| crystal | system | theory | remark | number of free carriers per dopant in the host's bands |
|---|---|---|---|---|
| 3C-SiC (space group F-43m) doped with 1.5×10²¹ cm⁻³ Cd occupying 3.12% of the Si sites | neutral dopants in a periodic supercell, undoped r2SCAN lattice parameters, without SOC | TASK on r²SCAN geometries | not checked against measurements; one dopant per cell can't show mixed charge states | 0.00 |
| 1.3×10²¹ cm⁻³ Be-doped SiC (polytype 4H, P63mc, C-site dopant fraction 2.78%) | charge-neutral periodic doping, quasicubic site bonded to 4 silicon atoms, cell fixed to the undoped r2SCAN lattice, dopant site symmetry 3m, no spin-orbit interaction | HSE06 on r²SCAN geometries | not checked against measurements; another form is close in energy, and other methods may prefer it; one dopant per cell can't show mixed charge states | 0.00 |
| 4H-SiC (P63mc) at a substitutional Pb doping level of 7.6×10²⁰/cm³ (1.56% of C lattice sites) | charge-neutral periodic doping, hexagonal site bonded to 4 silicon atoms, cell fixed to the undoped r2SCAN lattice, dopant site symmetry 3m, no spin-orbit interaction | TASK on r²SCAN geometries | not checked against measurements; another form is close in energy, and other methods may prefer it | 0.00 |
| rutile GeO2 (P42/mnm) with Nb on 6.25% of the Ge sites (2.2×10²¹ cm⁻³) | periodic array of neutral dopants, at the undoped r2SCAN lattice, no spin-orbit coupling | TASK on r²SCAN geometries | not checked against measurements; one dopant per cell can't show mixed charge states | 0.00 |